Formula	Functional	Remark	Result
GaS on PbFI	r2SCAN+rVV10 with HSE06 band edges	this method failed a lab check: barrier for holes	valence band offset E_v(PbFI) − E_v(GaS) -0.111 eV
CdI2/Cu2WS4 vdW heterojunction	r2SCAN+rVV10 with HSE06 band edges	this method failed a lab check: barrier for holes	valence band offset E_v(Cu2WS4) − E_v(CdI2) 0.307 eV
Bi2Te3/SnSe vdW heterojunction	r2SCAN+rVV10 with HSE06 band edges	unreliable, as it has next to no gap; this method failed a lab check: barrier for holes	valence band offset E_v(SnSe) − E_v(Bi2Te3) 0.807 eV
WSSe/ZnPS3 vdW heterojunction	r2SCAN+rVV10 with HSE06 band edges	this method failed a lab check: barrier for holes	valence band offset E_v(ZnPS3) − E_v(WSSe) -1.57 eV
PbI2/Sb2Te2Se vdW heterojunction	r2SCAN+rVV10 with HSE06 band edges	this method failed a lab check: barrier for holes	valence band offset E_v(Sb2Te2Se) − E_v(PbI2) 1.60 eV
ZrSSe/PtSeTe vdW heterojunction	r2SCAN+rVV10 with HSE06 band edges	unreliable, as it has next to no gap; this method failed a lab check: barrier for holes	valence band offset E_v(PtSeTe) − E_v(ZrSSe) 1.21 eV
SnS2 on Mo0.75W0.25Se2	r2SCAN+rVV10 with HSE06 band edges	this method failed a lab check: barrier for holes	valence band offset E_v(Mo0.75W0.25Se2) − E_v(SnS2) 1.82 eV
GaSe on In2Se3-oct	r2SCAN+rVV10 with HSE06 band edges	this method failed a lab check: barrier for holes	valence band offset E_v(In2Se3-oct) − E_v(GaSe) -0.440 eV